DFT results

Mo(cht)(CO)<sub>2</sub>*-decorated amorphous HfO<sub>2</sub> (6.7 OH per nm²), made by Mo(cht)(CO)<sub>3</sub> → Mo(cht)(CO)<sub>2</sub>* + CO, reaction Mo(cht)(CO)2* + H2 → Mo(cht)(CO)(H2)* + CO (with further changes of bonds), lateral cell area 1.19 nm², under 10 Pa of gas by transition-state theory on optB88-vdW//r2SCAN+rVV10 (remark: not checked against measurements; a higher saddle may lie on the way; a lower path may exist; one patch of a glass that a learned potential made; the precursor's own reaction is doubtful; the reference surface relaxed to a lower form; the surface rearranged as it relaxed; with estimated vibrations) => lg(k/s⁻¹) for the reaction starting from the adsorbed state, 250 °C -13.7
clean Ru(0001), reaction C4H10N* → C4H9N + H* at a full inhibitor layer of butylamine (bound by BuNH2 → C4H10N* + ½ H2; 2.5 per nm²), supercell area of 1.57 nm² by optB88-vdW//r2SCAN+rVV10 (remark: r2SCAN+rVV10 missed its lab check on layers' densities and losses) => activation energy barrier 0.84 eV, ΔE<sub>r</sub> (products adsorbed on the surface) 0.08 eV, ΔE<sub>rxn</sub> to the separated products 1.64 eV, gaseous product desorption energy 1.56 eV
model SiOCH: methylated a-SiO<sub>2</sub>, 2.8 Si-CH<sub>3</sub> nm⁻², 1.4 OH nm⁻², reaction O-[C3H9Si]* + Co(iPr-amd)2 → O-Co(iPr-amd)* + [C3H9Si]iPr-amd (Co(iPr-amd)2 = bis(N,N'-diisopropylacetamidinato)cobalt) at a full inhibitor layer of (dimethylamino)trimethylsilane (bound by SiMe3(NMe2) + H* → SiC3H9* + C2H7N; 0.7 per nm²), lateral cell area 1.45 nm², under 10 Pa of gas by transition-state theory on optB88-vdW//r2SCAN+rVV10 (remark: not checked against measurements; one patch of a glass that a learned potential made; the slab may have a lower form; with estimated vibrations) => lg(k/s⁻¹) for the reaction starting from the adsorbed state, 250 °C -11.3
clean TiN(100), bis(cyclopentadienyl)nickel adsorbed on a full inhibitor layer of butanethiol (bound by BuSH → C4H9S* + ½ H2; 5.6 per nm²), less one molecule per cell,, lateral cell area 1.78 nm², under 10 Pa of gas by transition-state theory on optB88-vdW//r2SCAN+rVV10 (remark: not checked against measurements; the reference layer relaxed to a lower form; with estimated vibrations) => log10(θ) at adsorption-desorption equilibrium for the intact molecule, 250 °C, reactions ignored -7.3
clean W(110), reaction Hf(NMe2)4 → C8H23HfN4* + H* (by C-H scission; Hf(NMe2)4 = tetrakis(dimethylamido)hafnium) at a full inhibitor layer of phenol (bound by phenol → C6H5O* + ½ H2; 2.7 per nm²), lateral cell area 1.48 nm², under 10 Pa of gas by transition-state theory on optB88-vdW//r2SCAN+rVV10 (remark: not checked against measurements; a product has no bond to the surface, and might desorb; with estimated vibrations) => log10 of the rate constant of the reverse reaction in s⁻¹ at 250 °C 11.1
clean Cu(111), reaction Ru(tmm)(CO)3 → Ru(CO)3* + tmm* (Ru(tmm)(CO)3 = tricarbonyl(trimethylenemethane)ruthenium) at a full inhibitor layer of p-toluidine (bound by toluidine → C7H8N* + ½ H2; 4.0 per nm²), less one molecule per cell,, supercell area of 1.48 nm² by rev-vdW-DF2//r2SCAN+rVV10 (remark: not checked against measurements; from a constrained structure, not a true saddle; the inhibitors move aside, over an unknown barrier; the top may be a constrained point on the way into the layer) => ΔE‡ relative to the separated reactants 0.52 eV, activation energy E<sub>a</sub> referenced to the adsorbed state 1.06 eV, ΔE‡ shift of the TS level by the inhibitor (inhibited − uninhibited, best site on each) 0.52 eV